Computed values

reaction Ir(cod)(Cp)* → Ir(Cp)* + cod* on Ir(211) precovered with 7.7 NH per nm², 1.82 nm² cell, cod: 1,5-cyclooctadiene by harmonic transition-state theory on r2SCAN+rVV10//rev-vdW-DF2 (remark: the same calculation in rev-vdW-DF2 missed its lab check on clean surfaces' barriers; DFT didn't follow the whole path; may be too fast, as any rise to the separated fragments isn't counted) => log10 of the reactive sticking coefficient at 300 °C, neglecting site blocking by the layer -15.0
elementary step (CH3)2NNH2* ⟶ CH3N(CH2)NH2* + H* on a Rh(111) surface precovered with hexafluoroacetylacetonate at 1.3 nm⁻², 1.57 nm² cell, hfac: hexafluoroacetylacetonate by harmonic transition-state theory on rev-vdW-DF2 (remark: this method missed its lab check on clean surfaces' barriers; any barrier to entering the layer is left out; may be too fast, as any rise to the separated fragments isn't counted) => log10 of the reactive sticking coefficient at 300 °C, neglecting site blocking by the layer 0.0
reaction Ru(PhEt)(chd)* → Ru(cyclo[C(CH2CH2)CHCHCHCHCH])(chd)* + H* on Ru(10-15) precovered with 5.9 O per nm², 1.69 nm² cell, PhEt: ethylbenzene, chd: 1,3-cyclohexadiene by harmonic transition-state theory on r2SCAN+rVV10//rev-vdW-DF2 (remark: the same calculation in rev-vdW-DF2 missed its lab check on clean surfaces' barriers; the layer rearranges into a higher form than its reference, and a lower one may exist; the search may have missed a lower arrangement of the layer; may be too fast, as any rise to the separated fragments isn't counted) => log10 of the reactive sticking coefficient at 300 °C, neglecting site blocking by the layer 0.0
reaction Mo((CH3)3CN)2(N(CH3)2)2* → Mo((CH3)3CN)(N(CH3)2)2* + (CH3)3CN* on Mo(321) precovered with 1.8 (CH3)3CN per nm², supercell area of 1.67 nm² by harmonic transition-state theory on RPBE//rev-vdW-DF2 (remark: may be too fast, as any rise to the separated fragments isn't counted) => log10 of the reactive sticking coefficient at 300 °C, neglecting site blocking by the layer -28.0